First-principles data

Q: What does the study of a defect (r²SCAN+rVV10, against HSE06's band edges, with one trapped carrier's self-interaction removed) give for Ge_As in ZnLiAsS4 (I-4, tetragonal)?
A: The defect's formation energy in mid-gap, under the growth that favours it is 0.50 eV.

Task: estimate the the study of a defect (r²SCAN, against HSE06's band edges) result for interstitial H in CuHgBe5AlTe8 (P-42m).
Answer: defect's formation energy in mid-gap, under the growth that favours it 1.50 eV

Q: What does the study of a defect (r²SCAN, against HSE06's band edges) give for Si_P in BPH (P63mc, hexagonal)?
A: The defect's formation energy in mid-gap, under the growth that favours it is 0.98 eV.

Task: estimate the the study of a defect (r²SCAN, against HSE06's band edges) result for As_Se in Zn3Ge2Se4S3 (C2221, orthorhombic).
Answer: defect's formation energy in mid-gap, under the growth that favours it 1.28 eV